In the lab, BiFeO3 (perovskite) shows a saturation moment per atom of 0.01 μB (in a saturating field, 5 K, weak ferromagnetism of canted antiferromagnet, epitaxial film, SQUID magnetometry). Within HSE06 hybrid DFT, rhombohedral BiFeO3 [R3c] (+3% biaxial strain in the (0001) plane) is found to have a net magnetization of 0.00 μB/atom.
Within r2SCAN meta-GGA, VWO5 [Pmn21] (+1.2% biaxial strain in the (001) plane) is found to have a net magnetization of 0.14 μB/atom.